Computed values

At the PBE+D3(BJ) level, a two-dimensional crystal of In$_5$GaSe$_6$ (space group Cm) (1-layer slab) (remark: doubtful) shows an electron affinity of 4.36 eV.

According to DFT-PBEsol, Au3AgIn (space group P3m1) has an electronic density of states near the Fermi level (within about 0.2 eV) of 0.329 states/eV per atom.

According to MS2, a (11$\bar{2}$0)-oriented wurtzite InSb surface (space group P6$_3$mc) (film 9.4 angstroms in thickness) has a VBM depth below vacuum of 4.90 eV. Experimentally, InSb (F-43m) has an ionisation energy of 4.9 eV.

According to DFT-PBEsol, a (10$\bar{1}$1)-oriented MgAl$_2$ surface (space group P$\bar{3}$m1) (film 5.1 angstroms in thickness) has a γ$_{surf}$ of 0.79 J m⁻².